Calculated properties

Q: What does r2SCAN+rVV10 give for a surface O atom (bonded to 2 H and Ti; donating an H bond to Br, donating an H bond to O; 0.1 Å above the adsorbate-free surface's top heavy atom) beside reacted HBr (split into Br (with no bond to the surface) and H (on O)) on OH-terminated anatase TiO₂(001) (4.7 terminal OH nm⁻²) (areal coverage of 0.78 per square nanometer) (remark: the real surface's full reconstruction is left out; other products may be lower)?
A: The length of the shortest oxygen–hydrogen bond is 1.02 angstrom, the longest O–H bond length is 1.08 angstrom, the bond distance R(O–Ti) is 1.91 angstrom, the H···A contact length of the donated hydrogen bond (A = O) is 1.51 angstrom and the H···A contact length of the donated hydrogen bond (A = Br) is 1.86 angstrom.